Simulation summary

In2Se2S (space group I41md) by the RPA on formation and cohesion (on r2SCAN's orbitals) (remark: from fcc In) -> ΔE_f^RPA -0.601 eV per atom
orthorhombic Sr3Au8 (space group Immm) by the RPA on formation and cohesion (on r2SCAN's orbitals) -> ΔE_f^RPA -0.56 eV per atom, E_coh (RPA) 3.37 eV per atom
tetragonal BaWO4 by the RPA on formation and cohesion (on r2SCAN's orbitals) -> ΔE_f^RPA -2.81 eV per atom, E_coh (RPA) 6.15 eV per atom [lab value: formation enthalpy = -1703 kJ/mol (298 K)]
MgCu2-type LaAl2 by the RPA on formation and cohesion (on r2SCAN's orbitals) -> ΔE_f^RPA -0.54 eV per atom [lab value: formation enthalpy = -36 kcal/mol (298 K)]
ilmenite-type CuVO3 (space group R-3) by the RPA on formation and cohesion (on r2SCAN's orbitals) -> ΔE_f^RPA -1.81 eV per atom
tetragonal Ba2Ca2Sb2O (space group I4/mmm) by the RPA on formation and cohesion (on r2SCAN's orbitals) -> ΔE_f^RPA -1.86 eV per atom, E_coh (RPA) 3.95 eV per atom
monoclinic BeSiAsP (space group Cc) by the RPA on formation and cohesion (on r2SCAN's orbitals) (remark: from grey As) -> ΔE_f^RPA -0.40 eV per atom
full-Heusler Co2FeSn by the RPA on formation and cohesion (on r2SCAN's orbitals) (remark: from ferromagnetic hcp Co and white Sn) -> ΔE_f^RPA -0.071 eV per atom
orthorhombic CuCdVO4 (space group Cmcm) by the RPA on formation and cohesion (on r2SCAN's orbitals) -> ΔE_f^RPA -1.69 eV per atom
Ti3SnO8 (space group Cmmm) by the RPA on formation and cohesion (on r2SCAN's orbitals) (remark: from hcp Ti and white Sn) -> ΔE_f^RPA -2.86 eV per atom
tetragonal LiScF4 (space group I4_1/a) by the RPA on formation and cohesion (on r2SCAN's orbitals) -> ΔE_f^RPA -3.84 eV per atom, E_coh (RPA) 5.22 eV per atom
HfZrO4 (space group P21) by the RPA on formation and cohesion (on r2SCAN's orbitals) (remark: from hcp Zr) -> ΔE_f^RPA -3.72 eV per atom
cubic Ti3Zn (space group Pm-3m) by the RPA on formation and cohesion (on r2SCAN's orbitals) (remark: from hcp Ti) -> ΔE_f^RPA -0.05 eV per atom
Mg3ZnS4 (space group P-43m) by the RPA on formation and cohesion (on r2SCAN's orbitals) -> ΔE_f^RPA -1.53 eV per atom, E_coh (RPA) 3.55 eV per atom
hexagonal LaZnIn (space group P6_3/mmc) by the RPA on formation and cohesion (on r2SCAN's orbitals) -> ΔE_f^RPA -0.50 eV per atom
T2-MgAl2C2 (space group P-3m1) by the RPA on formation and cohesion (on r2SCAN's orbitals) -> ΔE_f^RPA -0.27 eV per atom, E_coh (RPA) 4.67 eV per atom
trigonal Y3C2 (space group P-3m1) by the RPA on formation and cohesion (on r2SCAN's orbitals) -> ΔE_f^RPA -0.45 eV per atom, E_coh (RPA) 5.85 eV per atom
monoclinic ZrNF (space group P2_1/c) by the RPA on formation and cohesion (on r2SCAN's orbitals) (remark: from hcp Zr) -> ΔE_f^RPA -2.65 eV per atom
γ′-TaCo3 by the RPA on formation and cohesion (on r2SCAN's orbitals) (remark: from ferromagnetic hcp Co) -> ΔE_f^RPA -0.113 eV per atom
monoclinic Na2CN2 (space group C2/m) by the RPA on formation and cohesion (on r2SCAN's orbitals) -> ΔE_f^RPA -0.53 eV per atom, E_coh (RPA) 4.26 eV per atom
hexagonal Hf2ZnC (space group P6_3/mmc) by the RPA on formation and cohesion (on r2SCAN's orbitals) -> ΔE_f^RPA -0.567 eV per atom, E_coh (RPA) 5.79 eV per atom
tetragonal ordered Hf0.5Ti0.5Ru (space group P4/mmm) by the RPA on formation and cohesion (on r2SCAN's orbitals) (remark: from hcp Ti) -> ΔE_f^RPA -0.779 eV per atom
orthorhombic MnFe2Ga3 (space group Cmmm) by the RPA on formation and cohesion (on r2SCAN's orbitals) (remark: from α-Mn) -> ΔE_f^RPA -0.189 eV per atom
cubic PbMnF6 (space group Fm-3m) by the RPA on formation and cohesion (on r2SCAN's orbitals) (remark: from α-Mn) -> ΔE_f^RPA -2.41 eV per atom
orthorhombic Ti3SiN (space group Cmcm) by the RPA on formation and cohesion (on r2SCAN's orbitals) (remark: from hcp Ti) -> ΔE_f^RPA -1.171 eV per atom
trigonal Cu4ZnAl (space group P3m1) by the RPA on formation and cohesion (on r2SCAN's orbitals) -> ΔE_f^RPA -0.138 eV per atom, E_coh (RPA) 3.03 eV per atom
hexagonal Ti3SiC2 (space group P6_3/mmc) by the RPA on formation and cohesion (on r2SCAN's orbitals) (remark: from hcp Ti) -> ΔE_f^RPA -0.859 eV per atom
SrBi2O6 (space group P-31m) by the RPA on formation and cohesion (on r2SCAN's orbitals) -> ΔE_f^RPA -1.49 eV per atom, E_coh (RPA) 3.86 eV per atom
orthorhombic Ti3Mo3B4 (space group Amm2) by the RPA on formation and cohesion (on r2SCAN's orbitals) (remark: from hcp Ti) -> ΔE_f^RPA -0.67 eV per atom
cubic Sc4C3 (space group I-43d) by the RPA on formation and cohesion (on r2SCAN's orbitals) -> ΔE_f^RPA -0.64 eV per atom, E_coh (RPA) 5.94 eV per atom
thortveitite-type Sc2Ge2O7 (space group C2/m) by the RPA on formation and cohesion (on r2SCAN's orbitals) -> ΔE_f^RPA -2.81 eV per atom, E_coh (RPA) 5.79 eV per atom
tetragonal MgGa2SnN4 (space group I-42m) by the RPA on formation and cohesion (on r2SCAN's orbitals) (remark: from white Sn) -> ΔE_f^RPA -0.527 eV per atom